Simulation summary

MACE-MPA-0 (machine-learned potential) gives AuIn2SnBi (P3m1) a lowest optical phonon at the zone centre (negative if imaginary) of 44.90 cm⁻¹.
rVV10 predicts that NiSe6Br2 (P-1) has a formation energy of -0.2 eV per atom.
MACE-MPA-0 (machine-learned potential) predicts that Ba2PdO4 (Cmmm) has a shear modulus (Hill average) of 32.21 GPa, a Young's modulus (Hill average) of 83.72 GPa, a Poisson's ratio (Hill average) of 0.299, a longitudinal speed of sound in a polycrystal of 4.643 km/s, a transverse speed of sound in a polycrystal of 2.484 km/s and an elastic Debye temperature of 303.2 K.
DD-PBE0 predicts that NbS2Br2 (P-1) has a calculated smallest direct gap of 2.757 eV.
PBEsol gives SrPbHgO2ICl (Cm) an electron effective mass of 1.07 electron masses.
r2SCAN predicts that CuPSe (Pmn21) has a density of states within about 0.2 eV of the Fermi level of 0.394 states/eV per atom.
PBEsol+DMFT predicts that V3N (P6322) (on the lattice of Fe3N) has a largest lasting moment of a d shell in the paramagnet of 0.213 μB, a largest instantaneous moment of a d shell of 1.821 μB and a mass enhancement of the quasiparticles of 1.287.
DSH predicts that B2NSb (I-42d) has a calculated smallest direct gap of 2.514 eV.
PBEsol gives epsilon-Hf3N2 a volume of 14 Å³ per atom.
r²SCAN+rVV10 predicts that Hf2NbSe2Te4 (P3m1) has a volume of 28 Å³ per atom.
r2SCAN gives CaRu2GeP (I4mm) a resistivity from phonons at 300 K (in the basal plane) of 29.50 μΩ cm, a resistivity from phonons at 300 K (along c) of 22.34 μΩ cm, an electron-phonon coupling constant λ of 0.365 and an electrons' mean free path at 300 K of 6.208 nm.
PET-OMAD-S (machine-learned potential) predicts that TiSiP2 (Pm) has a formation energy of -0.7 eV per atom.
r²SCAN+D3(BJ) predicts that CaS3 (Aea2) has a formation energy of -1.3 eV per atom.
PBEsol predicts that Pt4AgTiCu4 (Pmmm) (-4.5% biaxial strain in the (100) plane, other dimensions held) has a lowest optical phonon at the zone centre (negative if imaginary) of 52.37 cm⁻¹.
r²SCAN+D3(BJ) predicts that CdIn2SnO6 (R3) has a static dielectric constant of 12.
rVV10 gives CH2N4 (P1) (at 4 GPa) (remark: without LO-TO splitting) a highest zone-center phonon of 3269 cm⁻¹.